- Rh4FeSi2 (space group R-3m): GGA-PBEsol density of states within about 0.4 eV of the Fermi energy 0.551 states/eV per atom, spin polarization near the Fermi level -36.64 %, max. atomic spin moment m_s 3.077 Bohr magnetons
- MnFe3Si4 (space group R3), Ga substituting for Si (next to 6 Fe, 1 Mn and 6 Si), 1 in 16: GGA-PBEsol density of states within about 0.4 eV of the Fermi energy 0.875 states/eV per atom, spin polarization near the Fermi level -10.32 %, total magnetic moment per cell 4.754 Bohr magnetons, max. atomic spin moment m_s 0.658 Bohr magnetons
- Ta2Fe3Co (space group R-3m), neutral Co-on-Fe antisite, 24-atom cell: HSE06 hybrid DFT density of states within about 0.4 eV of the Fermi energy 0.595 states/eV per atom, spin polarization near the Fermi level 48.14 %, total magnetic moment per cell 40.23 Bohr magnetons, max. atomic spin moment m_s 3.123 Bohr magnetons
- Al2Ir3Mn (space group P-3m1), point defect Ga_Al, 1 in 12: r2SCAN+rVV10 density of states within about 0.4 eV of the Fermi energy 0.307 states/eV per atom, spin polarization near the Fermi level 59.51 %, total magnetic moment per cell 25.11 Bohr magnetons, max. atomic spin moment m_s 3.787 Bohr magnetons
- G-phase Al12Mn, point defect Ru_Mn, 1 in 4: r2SCAN-L density of states within about 0.4 eV of the Fermi energy 0.285 states/eV per atom
- CuV3Ti2 (space group R-3m): DFT-LDA density of states within about 0.4 eV of the Fermi energy 1.246 states/eV per atom
- 1T-VS2 (space group P-3m1), Al substituting for V, 25% Al: rVV10 density of states within about 0.4 eV of the Fermi energy 0.595 states/eV per atom, spin polarization near the Fermi level 52.95 %, total magnetic moment per cell 1.99 Bohr magnetons, max. atomic spin moment m_s 0.740 Bohr magnetons
- VNi3Se4 (space group P-43m), Cr substituting for Ni, 1 in 12: BEEF-vdW density of states within about 0.4 eV of the Fermi energy 0.786 states/eV per atom, spin polarization near the Fermi level -4.75 %, total magnetic moment per cell 0.680 Bohr magnetons, max. atomic spin moment m_s 1.776 Bohr magnetons